{"formula": "an extra Be atom in organosilicate glass (SiCOH) with CH2 as a quarter of its bridges", "case": "charge 0, mean over cells' lowest sites", "xc": "r2SCAN", "remark": "this method missed its lab check; the glass is a bond-switching model", "d_min(Be–X), X = any neighbouring atom [angstrom]": 1.37}
{"formula": "Si (elemental silicon)", "sg": "Fd-3m", "case": "beryllium interstitial at the 90° Shockley partial, Burgers vector 1/6⟨112⟩, line along ⟨110⟩, glide plane (111), core structure: glide set, with the double-period reconstruction, one defect per 15.4 Å of line", "xc": "r2SCAN", "distance between Be and its closest neighboring atom at the core, charge 0 [angstrom]": 2.14, "net atomic charge of Be at the dislocation core from Löwdin population analysis, charge state 0 [e]": 1.34, "distance from the dislocation core center to the most stable site, q = 0 [angstrom]": 1.1, "excess Voronoi volume of its most stable site in the clean dislocation core, for charge state 0 [%]": 0.8}
{"formula": "InP", "sg": "F-43m", "case": "interstitial Be at the P core of the 90° Shockley partial, Burgers vector 1/6⟨112⟩, line along ⟨110⟩, glide plane (111), core structure: glide set, with the double-period reconstruction, one defect per 16.7 Å of line", "xc": "r2SCAN", "nearest-neighbour distance of Be in the bulk, charge state +2 [angstrom]": 2.22, "Löwdin charge of Be in the bulk, charge state +2 [e]": 1.46}